Computed values

Crystal & Theory & Remark & Binding energy (at its deepest site, against the free atom, positive if bound) [eV] & Energy relative to the free atom (at the transition state for passing through) [eV] & Energy relative to an adatom on the pristine sheet (at its deepest site) [eV] & Energy relative to an adatom on the pristine sheet (at the transition state for passing through) [eV] \\
\hline
one Pb atom on a free-standing 1H-WSe2 monolayer with an Se tetravacancy, two adjacent sites vacant in both the top and bottom faces & RPBE on r2SCAN+rVV10 geometries & the same calculation in r2SCAN+rVV10 missed its lab check & 2.40 & 0.25 & -1.98 & 0.67 \\